With DFT-PBEsol, we obtain for zinc blende GaN with Li on 12.5% of the cation sites and Ta on 12.5% of the cation sites (stress-free, one quasi-random Ga36Li6Ta6N48 cell) (remark: not checked against measurements) an a-axis lattice parameter of 4.546 Å.
With DFT (r2SCAN), we obtain for wurtzite ZnO co-doped with Li (16.7% of cation sites) and Ga (16.7% of cation sites) (cell and ions relaxed to zero stress, single Zn₃₂Li₈Ga₈O₄₈ SQS cell) (remark: not checked against measurements) an a-axis lattice parameter of 3.214 Å and a cell parameter c of 5.144 Å.
With DFT-PBEsol, we obtain for rock salt AlN with As on 2.08% of the anion sites (supercell of Al₄₈N₄₇As, σij = 0 for all components) (remark: not checked against measurements) an a-axis lattice parameter of 4.078 Å.
With DFT-PBEsol, we obtain for 12.5 cat% La-doped polar orthorhombic HfO₂ (Pca21) with charge-compensating vacancies on 3.12% of the oxygen sites and dopants sequentially filling neighboring cation layers perpendicular to the c axis (supercell of Hf₂₈La₄O₆₂, σij = 0 for all components) (remark: not checked against measurements; the polar phase is strongly distorted) an a-axis lattice parameter of 5.242 Å, a b of 5.113 Å and a cell parameter c of 5.113 Å.
With r2SCAN+rVV10, we obtain for rock salt AlN with In on 4.17% of the cation sites and Gd on 4.17% of the cation sites (stress-free, one quasi-random Al44In2Gd2N48 cell) (remark: not checked against measurements) an a-axis lattice parameter of 4.124 Å.
Calculations on GaN in the flat-layer P6_3/mmc-type hexagonal structure (planarity imposed), with Ca on 25% and Nb on 12.5% of cation sites (cell and ions relaxed to zero stress, single Ga₃₀Ca₁₂Nb₆N₄₈ SQS cell) with DFT (r2SCAN) (remark: not checked against measurements) yield an a-axis lattice parameter of 3.548 Å and a cell parameter c of 4.637 Å.
Calculations on layered hexagonal (held flat) ZnO with Ti on 4.17% of the cation sites and compensating vacancies on 4.17% of the cation sites (stress-free, one quasi-random Zn44Ti2O48 cell) with DFT-PBEsol (remark: not checked against measurements) yield an a-axis lattice parameter of 3.410 Å and a cell parameter c of 4.480 Å.
With DFT (LDA), we obtain for Sr-deficient perovskite SrZrO₃ with 1 Sr-site vacancy and 2 Sr-site Gd per 8 f.u. (lowest-energy configuration found, zero stress, space group Pm, pseudocubic axes with a ≤ b ≤ c) (remark: not checked against measurements) a cell length a of 4.000 Å, a lattice constant b of 4.027 Å, a unit-cell edge length c of 4.039 Å, a V per formula unit of 65.05 Å^3, a mean octahedron–anion–octahedron bond angle of 151.1 degrees and a maximum deviation from 90° of the angles between lattice vectors of 1.2 degrees.